Calculated properties

[PBEsol] F_i at the Σ9(221)[1-10] STGB in RuAl (CsCl type), solute coverage 1.25 atoms/nm² (remark: not checked against measurements): ΔE_seg, most stable site, referenced to the like site in bulk RuAl (negative for binding) = -2.63 eV